Computed values

* α-aluminum(III) oxide, neutral Al vacancy, simulation box of 40 atoms: LDA total spin moment per cell 3 Bohr magnetons, highest spin moment of any atom 0.384 Bohr magnetons